Within rev-vdW-DF2, an ordered monolayer of the phosphonic acid C6H6F9O3P (R-PO(OH)2 → RPO3H* + H*, R = 1H,1H,2H,2H-perfluorohexyl, H* on a surface anion) on unmodified Cu2O (111) surface (1-molecule cell, 1.61 molecules/nm²) (remark: this kind of calculation missed its lab check; a non-stoichiometric surface may be more stable; protons moved, so the layer isn't quite the equation's product; includes a rearrangement of the surface) is found to have a coating thickness t (highest atom of the surface before coating to highest atom of the monolayer, H ignored) of 5.2 Å.

Within r2SCAN (VASP), Se substituting for Ge at the (111) coherent twin boundary in Ge in Fd-3m, cubic (0 charge state, referenced to the corresponding site in the bulk) (remark: not checked against measurements) is found to have an E_seg (hexagonal stacking, 1.2 Å from the fault midplane) of -0.099 eV, a relative energy of the site with local cubic stacking at a distance of 2.1 Å from the middle of the fault of -0.195 eV, a relative energy of the site with local cubic stacking at a distance of 4.5 Å from the middle of the fault of 0.033 eV and a relative energy of the site with local cubic stacking at a distance of 5.3 Å from the middle of the fault of 0.015 eV.

Within r²SCAN, Cu at the (10-11)[1-210] symmetric tilt grain boundary in hcp Ru (substituting on the most compressed Ru site, one solute atom per 0.66 nm²) (remark: this method missed its lab check) is found to have a segregation energy relative to a substitutional site in bulk Ru (negative = favorable segregation) of -0.54 eV.

Within r2SCAN+rVV10, the reaction MoOCl4 → MoOCl3* + Cl* on bare Pnma-NiSi(010) (b < a, c) (1.13 nm² of surface per supercell) (remark: a structure isn't fully relaxed; the slab has a lower form) is found to have a Bader net atomic charge of the reacting Ni at the saddle point of -0.27 e, a Bader net atomic charge of the reacting Si at the saddle point of 0.85 e, a Bader net atomic charge of the reacting Mo at the saddle point of 1.62 e and a Bader net atomic charge of the reacting Cl at the saddle point of -0.76 e.

Within HSE06 at r2SCAN's lattice, an Al(Si)-Cu(i) pair in Si (charge state 0, C_3v symmetry) is found to have a shortest Al–Si bond length at the defect (64-site supercell, single k-point) of 2.356 Å.

Within scalar-relativistic Hartree-Fock, the isolated neutral Ne–Hf diatomic system (lowest-energy state found, with respect to the isolated atoms) (remark: not checked against measurements) is found to have an interaction potential at an internuclear distance of 0.25 Å of 6885.3 eV, an interaction potential at an internuclear distance of 0.3 Å of 4441.1 eV, an interaction potential at an internuclear distance of 0.35 Å of 2940.6 eV, an interaction potential at an internuclear distance of 0.4 Å of 2022.0 eV, an interaction potential at an internuclear distance of 0.45 Å of 1438.3 eV and an interaction potential at an internuclear distance of 0.5 Å of 1047.0 eV.

Within r2SCAN+rVV10, layered hexagonal AlN doped with 16.7 cat% In, held flat (fully relaxed, single Al40In8N48 SQS) (remark: not checked against measurements) is found to have an E − Ewz of 312.3 meV per formula unit.

Within PBEsol, wurtzite AlN with substitutional Mg on 6.25% of cations, charge-compensated by N vacancies on 2.08% of the N sublattice (fully relaxed, single Al45Mg3N47 SQS) (remark: not checked against measurements) is found to have a lattice parameter a of 3.138 Å and a lattice constant c of 4.999 Å.